Q: What does r²SCAN+rVV10 give for the reaction O-Sn(NMe2)3* → O-Sn(NMe2)(NMeCH2)* + HNMe2 (hydrogen transfer between ligands; following O-H* + Sn(NMe2)4 → O-Sn(NMe2)3* + HNMe2; the grafted Sn is bonded to one O of the surface) on α-cristobalite SiO2(101) with 4.9 single silanols per nm² (1.63 nm² cell) (remark: not checked against measurements; other bonds change too)?
A: The reaction energy to the separated products is -0.04 eV, the ΔE_rxn (adsorbed products, before desorption) is -0.36 eV and the E_des (product) is 0.32 eV.

Q: What does optB88-vdW//rev-vdW-DF2 give for BCl₃* dissociation to BCl₂* + Cl* at the (0001) surface of ruthenium (remark: not checked against measurements)?
A: The reaction energy with each species adsorbed separately is -0.93 eV.

Q: What does r²SCAN+rVV10 give for the reaction MoCp2H2 → MoH(C5H5)2* + H* (MoCp2H2 = bis(cyclopentadienyl)dihydridomolybdenum) on clean (111) surface of copper (0.88 nm² cell) (remark: not checked against measurements)?
A: The reaction energy before product desorption, relative to the separated reactants is -1.11 eV.

Task: estimate the r²SCAN+rVV10//rev-vdW-DF2 result for scission of surface-bound Mo(OH)Cl₄ into surface-bound MoCl₄ and OH on Mo(111) (remark: this method puts whole depositions too far uphill).
Answer: reaction energy with each species adsorbed separately 0.23 eV

Q: What does optB88-vdW//r²SCAN+rVV10 give for the reaction O-[C4H12NSi]* + HfCl4 → O-HfCl3* + [C4H12NSi]Cl at a full inhibitor layer of bis(dimethylamino)dimethylsilane (bound by SiMe2(NMe2)2 + H* → SiC4H12N* + C2H7N; 1.7 per nm²) on amorphous HfO₂ surface with an OH density of 6.7 nm⁻² (1.19 nm² cell) (remark: not checked against measurements; one patch of a glass that a learned potential made)?
A: The reaction energy before product desorption, relative to the separated reactants is -0.36 eV and the ΔEr for non-interacting reactants going to non-interacting products is 0.29 eV.

Task: estimate the HSE06-D3(BJ)//r²SCAN+rVV10 result for the etch step H(g) → H (on its neighbour Si), with none of the surface's bonds parted (the first reaction of H• near the Si-Si back bond of (*Si)2SiH2; once the site has reacted with 1 H2) on Si(100)-(2×1) surface with every surface dimer terminated by one H per atom (1.18 nm² cell) (remark: not checked against measurements).
Answer: reaction energy referenced to the separated reactants -0.65 eV

Q: What does RPBE//rev-vdW-DF2 give for the ligand detachment step from AlH₂(hfac)* to AlH₂* + hfac* at the Rh(111) surface (hfac: hexafluoroacetylacetonate) (remark: this method puts whole depositions too far uphill; a bond is so stretched that an adsorbate may be little more than its pieces)?
A: The reaction energy with each species adsorbed separately is 0.67 eV.

Q: What does rev-vdW-DF2//r²SCAN+rVV10 give for the reaction N-H* + MoCl5 → N-MoCl4* + HCl at a full inhibitor layer of benzotriazole (bound by benzotriazole + NH2* → C6H4N3* + NH3; 3.4 per nm²) on a-Si₃N₄ with an areal density of 4.3 per nm² for NH₂ and 4.3 per nm² for NH (1.16 nm² cell) (remark: not checked against measurements; its edge-sharing tetrahedra may be unusually reactive; one patch of a glass that a learned potential made; other bonds change too; the slab has a lower form)?
A: The ΔEr for non-interacting reactants going to non-interacting products is 0.89 eV.